DFT results

a single Zn adatom at a B step (with a triangular microfacet) of Ru(0001)
functional: transition-state theory on PBEsol
remark: the same calculation in r2SCAN+rVV10 missed its lab check on barriers
rate per path of hopping along the step's foot (25 °C): 540000 s⁻¹
rate per path of hopping along the step's foot (100 °C): 1.1e+07 s⁻¹
rate per path of hopping along the step's foot (250 °C): 3.7e+08 s⁻¹
rate per path of hopping along the step's foot (400 °C): 2.5e+09 s⁻¹

lone Ru adatom on stepped Os(0001) at the B step (triangular microfacet)
functional: transition-state theory on RPBE with r2SCAN+rVV10's prefactor
remark: the same calculation in r2SCAN+rVV10 missed its lab check on barriers; functionals disagree on its spin
rate per path of hopping along the step's foot (25 °C): 66 s⁻¹
rate per path of hopping along the step's foot (100 °C): 8000 s⁻¹
rate per path of hopping along the step's foot (250 °C): 1.9e+06 s⁻¹
rate per path of hopping along the step's foot (400 °C): 3.9e+07 s⁻¹

single Fe adatom at a close-packed step on vicinal W(110)
functional: transition-state theory on r2SCAN+rVV10
remark: this method missed its lab check on barriers; the slab's magnetism may be an artefact
rate per path of hopping along the step's foot (25 °C): 390 s⁻¹
rate per path of hopping along the step's foot (100 °C): 38000 s⁻¹
rate per path of hopping along the step's foot (250 °C): 7.2e+06 s⁻¹
rate per path of hopping along the step's foot (400 °C): 1.3e+08 s⁻¹

lone Ti adatom at a square-microfaceted A step on Ir(111)
functional: transition-state theory on r2SCAN+rVV10
remark: this method missed its lab check on barriers
rate per path of hopping along the step's foot (25 °C): 2.9 s⁻¹
rate per path of hopping along the step's foot (100 °C): 820 s⁻¹
rate per path of hopping along the step's foot (250 °C): 510000 s⁻¹
rate per path of hopping along the step's foot (400 °C): 1.8e+07 s⁻¹